## KSi2P3 in #15
HSE06 results
calculated lowest direct bandgap: 1.78 eV

## GdVO4 in #141
revPBE+D3 results
modulus of elasticity in shear (isotropic): 44.0 GPa
orientation-averaged Young's modulus: 118 GPa
isotropic Poisson ratio ν: 0.343
C11: 230 GPa
C12: 43.1 GPa
C13: 79.3 GPa